Simulation summary

## SiH3CH3* → CH3* + SiH3* on Si-terminated CoSi2(111) with 16.1 preadsorbed Si atoms/nm², slab area 1.12 × 10⁻¹⁴ cm² per cell
rev-vdW-DF2 results
C-Si distance in the transition state (breaking bond): 2.26 Å
magnitude of the transition state's imaginary frequency (rigid slab): 378 cm-1
net Bader charge on the adsorbate in the transition state: -0.09 e
zero-point correction to the forward barrier: -0.05 eV

## reaction SiC(CH3)(CHC(CH3)(O))(O)* → acac* + Si* on Rh(100), acac: acetylacetonate
rev-vdW-DF2 results
C-Si distance in the transition state (breaking bond): 2.23 Å
magnitude of the transition state's imaginary frequency (rigid slab): 104 cm-1
net Bader charge on the adsorbate in the transition state: -0.15 e
zero-point correction to the forward barrier: 0.00 eV